DFT results

We ran SevenNet-l3i5 (machine-learned potential) on ScCsCl$_4$ in R$\bar{3}$m, #166 and found that its lowest Γ-point phonon frequency excluding acoustic modes (imaginary reported as negative) is -59.11 cm-1.
When Al2BiAs in P-4m2, tetragonal (using the Al2SbAs cell parameters) is calculated with r²SCAN, the ⟨d$_{NN}$⟩ is 2.528 Å and the mean Bi-site bond distance (CN = 4) is 2.659 Å.